| crystal | symmetry | system | functional | remark | result |
|---|---|---|---|---|---|
| H-decorated V_O near the interface of SiO2 on Si0.75Ge0.25(001) strained to match Si | - | depth in a-SiO2 = 0.4 Å, relative to interface 1 | r²SCAN | one site in one model; not checked against measurements | binding energy (positive if bound) relative to interstitial H 5.4 Å into the amorphous SiO2 (Fermi level at the VBM of Si0.75Ge0.25) 1.11 eV |
| a-InGaZnO (In:Ga:Zn = 1:3:2) | - | Zn atom (neighbours O at 2.03 and 2.11 Å; H at 1.58 Å; nearest metal Zn at 2.48 Å; 1.58 Å from the defect) at an O vacancy with one H 2.6 Å away (charge -1; as H on metal; the missing O was bonded to 1 Ga and 3 Zn; the metals nearest to the vacant site are Ga at 1.5 Å, Zn at 1.7 Å, Zn at 1.8 Å, Zn at 3.0 Å and Ga at 3.3 Å) | LAK on r²SCAN geometries | such values missed their lab check; a learned potential made the glass; metals trap two of the electrons, and in HSE06 such forms are almost never as stable as charge +1 | quadrupole coupling C_Q of ⁶⁷Zn -25.0 MHz; field-gradient asymmetry η 0.58 |
| fluorinated bixbyite Y2O3(111), with 3.1 F per nm² | - | reaction Y* + 3 F* + Si(CH3)3(OCH3)(g) → Y vacancy + YF2(OCH3)(g) + SiF(CH3)3(g) at a top Y atom (originally bonded to 3 O and 3 F), 1.94 nm² cell | RPBE//r²SCAN+rVV10 | r2SCAN+rVV10 missed its lab check on which materials etch | overall reaction energy per atom removed 6.07 eV |
| a-In-Zn-O (cation ratio In:Zn = 1:2) | - | O atom (bonded to 1 In and 3 Zn; 2.95 Å from the defect) at an O vacancy holding one H (charge +1; as H on metal; the missing O was bonded to 2 In and 1 Zn; nearest metals Zn at 1.8 Å, In at 2.0 Å, In at 2.3 Å, In at 3.2 Å and Zn at 3.5 Å) | HSE06 on r²SCAN geometries | such values missed their lab check; a learned potential made the glass | quadrupole coupling C_Q of ¹⁷O 2.87 MHz |
| zb-ZnO:Ga with Ga on 4.17% of cation sites and compensating cation vacancies on 2.08% | - | cell and ions relaxed to zero stress, single Zn45Ga2O48 SQS cell | r²SCAN+rVV10 | - | lattice constant a 4.536 Å |
| adsorbed SiH2I on NiSi(111) (mixed Ni/Si termination, Cl precoverage 6.9 nm⁻²) | - | surface cell area 1.16 nm² | r²SCAN+rVV10//rev-vdW-DF2 | the same calculation in rev-vdW-DF2 missed its lab check on clean surfaces | formation energy (against SiH4(g), HI(g) and H2(g)) -1.29 eV; change in adsorption energy from the clean surface (positive if weaker) 0.67 eV |
| amorphous Hf2Si2O5N2 | - | reaction Si-N + HCl → Si-Cl + H-N of one molecule with one Si-N bond, at one 1.75 Å bond picked for a low transition state, with the attacked Si bonded to 2 O and 2 N, and the leaving N to 3 Si at angles of 110° and 120° to the bond | transition-state theory on r²SCAN+rVV10 | not checked against measurements; a learned potential made the glass; other bonds change too; may be several orders of magnitude too high; the search is unsure in glasses with a metal; the attacked bond doesn't fully break; a higher saddle may lie on the way; no tunnelling or back reaction | log10 of the rate per bond in s⁻¹ (in equilibrium with the gas at 1 bar, 25 °C) -17.4 |
| Σ9 (221)[1-10] STGB in fcc Al | - | pulled along its normal at 0 K with the lateral lattice held, 80-site bicrystal 5.6 Å across at its narrowest with boundaries 14 Å apart, 450 eV cutoff, strain counted from the clean bicrystal's length | r²SCAN | - | distance between the Al-Al neighbours that the load stretches most (at the highest stress) 4.24 Å; radius of the largest void, to the nearest nucleus (at the highest stress) 2.4 Å; largest lateral slip between neighbouring atoms (at the highest stress) 0.6 Å |
| beta-Si3N4 | P63/m | Al on Si's site next to Si on N's site, on the N site with 3 Si neighbours at a mean 1.73 Å, net spin 1 μB at charge +3 and 0 μB at charge +2, in a metastable form at charge +2 | HSE | one charge is never the lowest (negative U) | transition level above valence band (+3/+2) 0.57 eV; transition level below conduction band (+3/+2) 5.19 eV |
| hydroxylated monoclinic HfO2(-111), with 2.3 terminal OH and 2.3 bridging OH per nm², after adding 3.1 HF per nm² | - | one impact of a neutral 25 eV Ar atom, impinging along the normal, aimed 0.1 Å from the highest Hf, with the line 0.69 Å from an F atom 0.3 Å over the top and 0.10 Å from an Hf atom 1.6 Å under the top, surface at 0 K | r²SCAN | not checked against measurements; one trajectory, not a mean | lasting energy change (of the relaxed slab and whatever left it, at rest, over the untouched slab and the free projectile) 3.33 eV |
| bilayer of BiTeCl (Cl-Bi-Te from the bottom) on BiTeCl (Te-Bi-Cl from the bottom) in AbC AbC stacking | - | bottom-up stacking notation, uppercase anions | r²SCAN+rVV10 | not checked against measurements | valence band maximum relative to the vacuum above (at 0.20 of the way from Γ to K) -6.125 eV; share of the valence band maximum on layer 1 from the bottom 50 %; share of the valence band maximum on layer 2 from the bottom 50 %; conduction band minimum relative to the vacuum above (at Γ) -4.076 eV; share of the conduction band minimum on layer 1 from the bottom 50 %; share of the conduction band minimum on layer 2 from the bottom 50 % |
| splitting of Ti(CH3)Cl3* into TiCl3* and CH3* on the aluminum-terminated (110) face of Al3Ti already carrying 10.7 adsorbed carbon atoms per square nanometer | - | surface cell area 1.4 nm² | RPBE//rev-vdW-DF2 | the surface itself rearranges; the layer rearranges into a lower form than its reference; an adsorbed state may be short-lived; it may split as it lands; the layer has a lower arrangement that the search missed; counts from the reactant's rearranged layer; the top may be too high, as its layer is in a higher form than the reactant's; may include a further rebuilding of the surface | activation barrier from the adsorbed reactant 0.64 eV |
| the aqueous oxidation of the Ge-Si bond of Ge(SiH3)3-SiH3 (a cluster model of SiGe) by H2O2 with NH3 | - | 3 further explicit waters, etchant at 1 mol/L, its parts already together, an alternative to the lowest path found, multistep oxidation | ωB97M-V/SMD//B3LYP-D4 | this method missed its lab check; ωB97M-V's barriers for Ge and SiGe are far above those from measured etch rates | Gibbs energy barrier at 25 °C (largest rise from the reactants or any minimum reached first) 66.1 kJ/mol |
| a-In-Ga-O (cation ratio In:Ga = 2:1) | - | O atom (bonded to 2 In and 1 Ga; 2.66 Å from the defect) at an O vacancy holding two H (charge +2; as one H on metal and a hydroxyl; the missing O was bonded to 2 In and 2 Ga; nearest metals Ga at 1.9 Å, In at 2.2 Å, In at 2.3 Å, Ga at 3.3 Å and Ga at 3.5 Å) | r²SCAN | such values missed their lab check; a learned potential made the glass | quadrupole coupling C_Q of ¹⁷O 5.45 MHz; field-gradient asymmetry η 0.10 |
| Si2N2O | Cmc21 | complex of fluorine at the oxygen position and fluorine at the oxygen position, charge -1, spin 1/2, about Cs symmetry, nucleus: Si with 1 O at 1.64 Å and 3 N at 1.72 to 1.73 Å, 3.03 Å from the atom with the most spin, mean of 2 alike | HSE | this charge is never the stable one; the isotropic part lacks core polarization | principal ²⁹Si hyperfine value (smallest in size) -26.5 MHz; principal ²⁹Si hyperfine value (middle in size) -26.8 MHz; principal ²⁹Si hyperfine value (largest in size) -31.6 MHz |
| wurtzite AlN | P63mc | Ge on Al's site next to S on N's site, charge +1, spin 1/2, about Cs symmetry, nucleus: Ge with 3 N at 1.90 to 1.91 Å and 1 S at 2.34 Å, part of the defect and with the most spin | DD-PBE0 on HSE06 geometries | this charge is never the stable one | quadrupole coupling eQVzz/h of ⁷³Ge 7.50 MHz; net spin on the atom (in its Voronoi cell) 0.343 electrons |